Calculated properties

Task: estimate the DFT-LDA result for C15 TaV₂(1 1 0) surface.
Answer: E_surf 3.14 J m⁻²

Q: What does r2SCAN meta-GGA give for the (11-1) surface of Ba2GeP2 (P21/c)?
A: The E_surf is 0.50 J m⁻².

Q: What does r2SCAN meta-GGA give for BC₄N₄Tl(1 0 1) surface (I4₁/a, tetragonal)?
A: The E_surf is 0.11 J m⁻².

Q: What does r2SCAN+rVV10 give for AgAsF₆Se₃(1 1 1) surface (C2/m, monoclinic)?
A: The E_surf is 0.31 J m⁻².

Q: What does r2SCAN meta-GGA give for Cs₂F₆RbY(2 1 0) surface (Fm-3m, cubic)?
A: The E_surf is 0.32 J m⁻².

Task: estimate the r2SCAN meta-GGA result for BN₃Zr₄(0 1 0) surface (Cmmm, orthorhombic).
Answer: E_surf 1.57 J m⁻²

Task: estimate the r2SCAN meta-GGA result for the (11-20) surface of Mo2Zn9Ga3 (P-3m1).
Answer: E_surf 1.46 J m⁻²

Q: What does r2SCAN meta-GGA give for As₃Cd₂PSn₂(1 1 -1) surface (C2, monoclinic)?
A: The E_surf is 0.59 J m⁻².